Computed values

r²SCAN run on rhombohedral GdCaO2 (R-3m), O self-interstitial finished: single-atom oxygen binding energy in the host = 4.00 eV, lattice volume expansion due to a single oxygen interstitial = 17.2 Å^3, M_tot(host cell + one O atom) − M_tot(host cell) = 0.17 μB
r²SCAN run on Ti3MoIr2 (P-3m1), interstitial O finished: single-atom oxygen binding energy in the host = 1.70 eV, lattice volume expansion due to a single oxygen interstitial = 8.4 Å^3, M_tot(host cell + one O atom) − M_tot(host cell) = 0.00 μB
r²SCAN run on tetragonal Co9Ge4B2 (I-42m), interstitial O finished: single-atom oxygen binding energy in the host = 0.25 eV, lattice volume expansion due to a single oxygen interstitial = 12.7 Å^3, M_tot(host cell + one O atom) − M_tot(host cell) = 3.76 μB
r²SCAN run on tetragonal Hf4CN (I41md), interstitial O finished: single-atom oxygen binding energy in the host = 4.83 eV, lattice volume expansion due to a single oxygen interstitial = -0.5 Å^3, M_tot(host cell + one O atom) − M_tot(host cell) = 0.00 μB